## Sr2PtO4 (space group Pbam)
r2SCAN meta-GGA results
band gap pressure coefficient: 11.1 meV/GPa
calculated volume deformation potential of the band gap a_V: -1.23 eV
calculated volume deformation potential of the minimum direct band gap: -1.73 eV
modulus of hydrostatic compression: 111 GPa

## BaLaCuS3 (space group Cmcm)
r2SCAN+rVV10 results
band gap pressure coefficient: -13.9 meV/GPa
calculated volume deformation potential of the band gap a_V: 0.73 eV
calculated volume deformation potential of the minimum direct band gap: -0.14 eV
modulus of hydrostatic compression: 52.8 GPa

## CuAuSe2S2 (space group P21/m)
r2SCAN meta-GGA results
band gap pressure coefficient: -74.5 meV/GPa
calculated volume deformation potential of the band gap a_V: 2.61 eV
calculated volume deformation potential of the minimum direct band gap: 1.62 eV
modulus of hydrostatic compression: 35.0 GPa

## ZnCoCr4O8 (space group F-43m)
r2SCAN+U results
band gap pressure coefficient: 2.4 meV/GPa
calculated volume deformation potential of the band gap a_V: -0.48 eV
calculated volume deformation potential of the minimum direct band gap: -0.48 eV
logarithmic derivative of the magnetic moment with respect to volume: 0.21
modulus of hydrostatic compression: 198 GPa